Simulation summary

Calculations on an O atom (bonded to 2 In, 1 Ga and 1 Zn; 3.32 Å from the defect) at an O vacancy holding one H (charge -1; as H on metal; the missing O was bonded to 1 In, 1 Ga and 1 Zn; nearest metals In at 1.5 Å, Ga at 1.6 Å, Ga at 2.6 Å, Ga at 3.5 Å and Ga at 3.6 Å) in InGaZnO$_{4}$ in the amorphous phase with DFT-r2SCAN (remark: not checked against measurements; a learned potential made the glass; the structure isn't a minimum in HSE06; metals trap two of the electrons, and in HSE06 such forms are almost never as stable as charge +1; without the cell's charged background, about 0.2 eV higher per unit of positive charge; with the core hole its sign may differ) yield an initial-state O 1s binding energy relative to the average for oxygen in the defect-free film of -0.04 eV and a ΔE$_{B}$(O 1s, initial state) with respect to the same site in the defect-free cell of -0.09 eV.